| Compound | Space group | Case | Method | Remark | Result |
|---|---|---|---|---|---|
| AlIrRuZr(110) | No. 216 | thickness t = 8.8 Å | DFT-LDA | - | electron work function 4.56 eV |
| tetragonal PdO | P42/mmc | N substituting for O, 1 in 16 | GAM | - | ΔE$_{sub}$ 2.28 eV |
| In$_{3}$Cu$_{8}$Ag | No. 156 | - | r2SCAN+D4 | - | D(E) averaged from about 0.4 eV below to about 0.4 eV above E$_{F}$ 0.297 states/eV per atom |
| As$_{2}$O$_{3}$ | No. 5 | atomically thin sheet, 4L | r2SCAN+D3(BJ) | - | hole eff. mass (directional harmonic avg.) 1.071 m_e |
| CuGa2Te4 | P-42m | Bi substituting for Te, 1 in 16 | DFT (r2SCAN) | - | ΔE$_{sub}$ 0.72 eV |
| FeNbScGe$_{2}$ | No. 12 | - | hybrid DFT (HSE06) | doubtful: it includes the strain energy of another functional's geometry | formation energy -0.27 eV per atom |
| Zn$_{2}$MgS$_{2}$Te(010) | No. 44 | thickness t = 10.2 Å | DFT (PBEsol) | - | E$_{vac}$ − E$_{CBM}$ 3.85 eV |
| MnB$_{2}$TiO$_{6}$ | No. 148 | neutral H interstitial, 40-atom simulation cell | LAK | - | net spin magnetisation per cell 21 μ_B; largest atomic spin magnetic moment 4.549 μ_B |
| Ti4SnN2O | P-6m2 | neutral Ti vacancy (6-fold site), 32-atom cell, from the pure elements | DFT (r2SCAN) | - | defect formation enthalpy ΔH$_{f}$ 1.42 eV |
| CdPb$_{2}$Se$_{3}$ | No. 164 | neutral Pb antisite on the Cd site, 24-atom simulation cell | DSH | - | calculated maximum gap around the Fermi energy 0.414 eV; calculated energy gap between occupied and unoccupied states 0.414 eV |
| AsSeCl | No. 156 | - | r2SCAN+D3(BJ) | - | formation energy -0.43 eV per atom |
| damiaoite (In$_{2}$Pt) | - | - | N12 | - | D(E) averaged from about 0.2 eV below to about 0.2 eV above E$_{F}$ 0.384 states/eV per atom; average v$_{F}$ 11.28 10⁵ m/s |
| Al$_{4}$CO$_{4}$ | No. 36 | - | hybrid DFT (HSE06) | - | calculated maximum gap around the Fermi energy 5.182 eV; calculated energy gap between occupied and unoccupied states 5.182 eV |
| Sn$_{2}$Hf$_{3}$S$_{3}$Se$_{7}$ | No. 156 | As on the S site (site 2 of 3), on 1 of 9 sublattice sites | BEEF-vdW | - | calculated energy gap between occupied and unoccupied states 0.000 eV |
| W$_{3}$TaS$_{5}$Se$_{3}$ | No. 6 | neutral S monovacancy (site 5 of 5), 24-atom cell, chemical potentials of the pure elements | DFT-LDA | doubtful: it includes the strain energy of another functional's geometry | defect formation enthalpy ΔH$_{f}$ 3.79 eV |
| Ga$_{4}$AuRh$_{3}$La$_{2}$ | No. 115 | neutral La monovacancy, 30-atom cell, chemical potentials of the pure elements | DFT (r2SCAN) | - | defect formation enthalpy ΔH$_{f}$ 3.97 eV |